Computed values

Task: estimate the GGA-PBEsol result for Ag3CuPd6Sb2 (Cm).
Answer: electronic density of states near the Fermi level (within about 0.4 eV) 0.385 states/eV per atom and enthalpy of mixing ΔH_mix from the Cmmm end members Pd3Ag2Sb and Pd3Cu2Sb 11.81 meV atom⁻¹

Q: What does HSE give for RuCrMo2N4 (P3m1)?
A: The electronic density of states near the Fermi level (within about 0.4 eV) is 0.439 states/eV per atom.

Task: estimate the HSE result for Li replacing Pt in L12 AgPt3 (1/24 substitution).
Answer: electronic density of states near the Fermi level (within about 0.4 eV) 0.582 states/eV per atom

Q: What does GGA-PBEsol give for TiCuGa (P-62m)?
A: The electronic density of states near the Fermi level (within about 0.4 eV) is 0.636 states/eV per atom.